Calculated properties

NdS3 (Cmcm), at a pressure of 1 GPa by rev-vdW-DF2 => distance from Nd to its farthest first-shell neighbor 2.945 Å, relative change in volume ΔV/V_0 -1.807 %
NdGaO3 (Pnma) by PBEsol => distance from Nd to its farthest first-shell neighbor 2.685 Å